First-principles data

Q: What does r2SCAN+rVV10 give for PdGeAs2 [Pmc2_1, No. 26]?
A: The volume is 19.4 Å³/atom.

Q: What does r2SCAN meta-GGA give for a (101) slab of CuCo2Se2 [P-4m2, No. 115]?
A: The surface energy per unit area is 0.14 J/m².

Q: What does r2SCAN+U give for LiCrO2 [P-3m1]?
A: The calculated minimum vertical gap between the valence and conduction bands is 3.52 eV.

Q: What does r2SCAN+rVV10 give for La2V5Sb3 [R3m, No. 160]?
A: The largest site-resolved magnetic moment is 1.70 Bohr magnetons, the saturation magnetization is 0.00 T and the abs((N_↑ − N_↓)/(N_↑ + N_↓)) at EF is 9 %.

Task: estimate the PET-OMat, harmonic, on a structure that the potential relaxed and DFT didn't result for NaGaCr2O4 [P-3m1, No. 164].
Answer: MLIP-predicted lowest ω_opt(Γ) (< 0 if imaginary) 24 1/cm, ML-potential frequency of the top Gamma-point phonon excluding the LO shift 600 1/cm, lowest cell-doubling zone-boundary phonon frequency (MLIP, imaginary modes shown as negative) -35 1/cm, imaginary soft-mode frequency from an ML potential (most negative value, 0 if none) -36 1/cm and phonon ω_max (MLIP) 605 1/cm

Q: What does r2SCAN meta-GGA give for CrIrSi2 [P2_1/c, No. 14]?
A: The formation enthalpy is -0.44 eV per atom.

Q: What does r2SCAN meta-GGA give for Ta2Co3Ge [P6_3/mmc, No. 194]?
A: The volumetric mass density is 13.07 g/cm³, the formation energy ΔEcp relative to the most competing phases is 77 meV per atom, the energy of cohesion is 5.89 eV per atom and the D(EF) is 0.89 per eV per atom.

Task: estimate the r2SCAN meta-GGA result for NbFeBe4 [F-43m].
Answer: largest site-resolved magnetic moment 1.71 Bohr magnetons, saturation magnetization 0.00 T, abs((N_↑ − N_↓)/(N_↑ + N_↓)) at EF 0.00 % and E(lowest non-FM order) − E(FM) -102 meV per magnetic atom